formula, symmetry, case, theory, remark, result
B10Ba2O17, P-1, free holes, HSE06 + SOC, "The holes are so heavy that they may hop rather than move in bands, which the calculation assumes", "S (600 K, doping 1e+18 cm⁻³) 755 μV K⁻¹; S (600 K, doping 1e+19 cm⁻³) 557 μV K⁻¹; S (600 K, doping 1e+20 cm⁻³) 359 μV K⁻¹; S (600 K, doping 1e+21 cm⁻³) 162 μV K⁻¹"
Cu2CdSnTe2Se2, Fmm2, holes, r2SCAN + SOC, "The undoped crystal's own electrons and holes change the coefficient by 10 μV/K or more up to 10¹⁹ per cm³ at 300 K, up to 10²⁰ at 600 K and up to 10²⁰ at 900 K, and the second set's often at heavier doping and lower temperature too. Those values, of which some even have their sign reversed, hang on the overlap, and on giving electrons and holes the same relaxation time. r2SCAN can close a real gap. HSE06 gives these bands a gap of 0.39 eV", "S (600 K, doping 1e+18 cm⁻³) -32 μV K⁻¹; S (600 K, doping 1e+19 cm⁻³) -5 μV K⁻¹; S (600 K, doping 1e+20 cm⁻³) 133 μV K⁻¹; S (600 K, doping 1e+21 cm⁻³) 93 μV K⁻¹"
As3Ba2Cd2, C2/m, n-type carriers, HSE06 + SOC, -, "S (600 K, doping 1e+18 cm⁻³) -506 μV K⁻¹; S (600 K, doping 1e+19 cm⁻³) -319 μV K⁻¹; S (600 K, doping 1e+20 cm⁻³) -137 μV K⁻¹; S (600 K, doping 1e+21 cm⁻³) -23 μV K⁻¹"
γ-lithium metaborate, -, n-type carriers, r2SCAN + SOC, -, "S (600 K, doping 1e+18 cm⁻³) -503 μV K⁻¹; S (600 K, doping 1e+19 cm⁻³) -307 μV K⁻¹; S (600 K, doping 1e+20 cm⁻³) -130 μV K⁻¹"
B2F2O3Pb, P31m, n-type carriers, r2SCAN + SOC, -, "S (600 K, doping 1e+18 cm⁻³) -773 μV K⁻¹; S (600 K, doping 1e+19 cm⁻³) -574 μV K⁻¹; S (600 K, doping 1e+20 cm⁻³) -377 μV K⁻¹; S (600 K, doping 1e+21 cm⁻³) -188 μV K⁻¹"
BaPb, Cmcm, n-type carriers, HSE06 + SOC, -, "S (600 K, doping 1e+18 cm⁻³) -12 μV K⁻¹; S (600 K, doping 1e+19 cm⁻³) -12 μV K⁻¹; S (600 K, doping 1e+20 cm⁻³) -12 μV K⁻¹; S (600 K, doping 1e+21 cm⁻³) -21 μV K⁻¹"
tantalum tetratelluride (TaTe4), P4/mcc, n-type carriers, HSE06 + SOC, -, "S (600 K, doping 1e+18 cm⁻³) -8 μV K⁻¹; S (600 K, doping 1e+19 cm⁻³) -8 μV K⁻¹; S (600 K, doping 1e+20 cm⁻³) -8 μV K⁻¹; S (600 K, doping 1e+21 cm⁻³) -6 μV K⁻¹"
Au3P7Sn, P21/m, n-type carriers, r2SCAN + SOC, "The undoped crystal's own electrons and holes change the coefficient by 10 μV/K or more up to 10¹⁸ per cm³ at 300 K, up to 10¹⁹ at 600 K and up to 10²⁰ at 900 K, and the second set's often at heavier doping and lower temperature too. Those values hang on the gap, and on giving electrons and holes the same relaxation time. r2SCAN usually makes a gap too narrow. HSE06 gives these bands a gap of 0.47 eV", "S (600 K, doping 1e+18 cm⁻³) -38 μV K⁻¹; S (600 K, doping 1e+19 cm⁻³) -108 μV K⁻¹; S (600 K, doping 1e+20 cm⁻³) -121 μV K⁻¹; S (600 K, doping 1e+21 cm⁻³) -62 μV K⁻¹"
SmNbO4, C2/c, holes, DFT-HSE06, -, "S (600 K, doping 1e+18 cm⁻³) 742 μV K⁻¹; S (600 K, doping 1e+19 cm⁻³) 544 μV K⁻¹; S (600 K, doping 1e+20 cm⁻³) 349 μV K⁻¹; S (600 K, doping 1e+21 cm⁻³) 172 μV K⁻¹"
Sc2Rh5GeB2, P4/mbm, holes, r2SCAN + SOC, "The undoped crystal's own electrons and holes change the coefficient by 10 μV/K or more up to 10²¹ per cm³ at 300 K, up to 10²¹ at 600 K and up to 10²¹ at 900 K, and the second set's often at heavier doping and lower temperature too. Those values, of which some even have their sign reversed, hang on the overlap, and on giving electrons and holes the same relaxation time. r2SCAN can close a real gap. HSE06 gives these bands no gap", "S (600 K, doping 1e+18 cm⁻³) -24 μV K⁻¹; S (600 K, doping 1e+19 cm⁻³) -24 μV K⁻¹; S (600 K, doping 1e+20 cm⁻³) -24 μV K⁻¹; S (600 K, doping 1e+21 cm⁻³) -24 μV K⁻¹"
sodium metagallate (NaGaO2), Pna21, n-type carriers, HSE06 + SOC, -, "S (600 K, doping 1e+18 cm⁻³) -458 μV K⁻¹; S (600 K, doping 1e+19 cm⁻³) -264 μV K⁻¹; S (600 K, doping 1e+20 cm⁻³) -100 μV K⁻¹"
Br4Cs2I2Pd, I4/mmm, free holes, HSE06 + SOC, -, "S (600 K, doping 1e+18 cm⁻³) 651 μV K⁻¹; S (600 K, doping 1e+19 cm⁻³) 454 μV K⁻¹; S (600 K, doping 1e+20 cm⁻³) 267 μV K⁻¹; S (600 K, doping 1e+21 cm⁻³) 111 μV K⁻¹"